compound & method & remark & result \\
\hline
film of VIr$_3$(110) on gadolinium scandate (100) & r2SCAN+rVV10 & this method failed a lab check: work of separation & work of separation W$_{sep}$ 2.59 J m-2 \\
I41/amd BaCu2O2(001) on P-4m2 InGaAs2(001) [zincblende (100)] & r2SCAN+rVV10 & - & work of separation W$_{sep}$ 1.55 J m-2; minimum interfacial distance 2.19 angstrom; dipole-induced potential shift at the interface -1.59 eV \\
film of cobalt(II) oxide (100) on monoclinic gallium oxide (100) & r2SCAN+rVV10 & - & work of separation W$_{sep}$ 2.06 J m-2; minimum interfacial distance 2.00 angstrom; dipole-induced potential shift at the interface -0.572 eV \\
film of LaMg(100) on copper(111), coincidence cell 2 & r2SCAN+rVV10 & - & work of separation W$_{sep}$ 2.38 J m-2; minimum interfacial distance 2.70 angstrom; work function of LaMg minus that of Cu -2.36 eV \\
R-3 MgPSe3(0001) on Pm-3m RbCaF3(110) & r2SCAN+rVV10 & - & work of separation W$_{sep}$ 0.241 J m-2; minimum interfacial distance 2.99 angstrom; dipole-induced potential shift at the interface 0.000887 eV \\
Cmcm Pd3Te2(010) on F-43m BP(110) & r2SCAN+rVV10 & this method failed a lab check: work of separation & work of separation W$_{sep}$ 1.80 J m-2 \\
film of SiGe(110) on argon(100) & r2SCAN+rVV10 & - & work of separation W$_{sep}$ 0.0410 J m-2; minimum interfacial distance 3.69 angstrom; dipole-induced potential shift at the interface 0.255 eV \\
Fm-3m Al(110) on Fm-3m PtSn2(110) & r2SCAN+rVV10 & - & work of separation W$_{sep}$ 1.47 J m-2; minimum interfacial distance 2.52 angstrom; work function of Al minus that of PtSn$_2$ -0.337 eV \\
film of Pt$_2$B(0001) on Ti$_9$Se$_2$(010) & r2SCAN+rVV10 & - & work of separation W$_{sep}$ 3.03 J m-2; minimum interfacial distance 2.62 angstrom; work function of Pt$_2$B minus that of Ti$_9$Se$_2$ 1.38 eV \\
film of hexagonal molybdenum ditelluride (0001) on arsenic telluride (001), coincidence cell 2 & r2SCAN+rVV10 & - & work of separation W$_{sep}$ 0.296 J m-2; minimum interfacial distance 3.50 angstrom; dipole-induced potential shift at the interface -0.141 eV \\
film of bismuth orthosilicate (100) on barium hexafluoronickelate(IV) (10$\bar{1}$0) & r2SCAN+rVV10 & - & work of separation W$_{sep}$ 0.364 J m-2; minimum interfacial distance 2.30 angstrom; dipole-induced potential shift at the interface -0.307 eV \\
film of strontium sulfide (100) on Ba$_3$In$_2$O$_6$(001) & r2SCAN+rVV10 & - & work of separation W$_{sep}$ 1.32 J m-2; minimum interfacial distance 2.53 angstrom; dipole-induced potential shift at the interface 1.06 eV \\
Pnma CaTiO3(100) on I-42d CuGaS2(110) & r2SCAN+rVV10 & - & work of separation W$_{sep}$ 1.05 J m-2; minimum interfacial distance 1.90 angstrom; dipole-induced potential shift at the interface -1.35 eV \\
film of palladium(111) on polar orthorhombic hafnia-structured zirconia(110) & r2SCAN+rVV10 & this method failed a lab check: a work of adhesion's change between two substrates & work of separation W$_{sep}$ 1.62 J m-2; adhesion work (no more than twice the surface energy of the metal) 1.62 J m-2; wetting angle θ 98.2 degrees \\
film of LaAsTe(001) on Ba$_3$As$_2$O$_8$(01$\bar{1}$2) & r2SCAN+rVV10 & - & work of separation W$_{sep}$ 1.05 J m-2; minimum interfacial distance 2.52 angstrom; dipole-induced potential shift at the interface 1.42 eV \\
film of titanium aluminide (101) on PrPt$_2$(111) & r2SCAN+rVV10 & - & work of separation W$_{sep}$ 3.22 J m-2; minimum interfacial distance 2.58 angstrom; work function of TiAl minus that of PrPt$_2$ 0.449 eV \\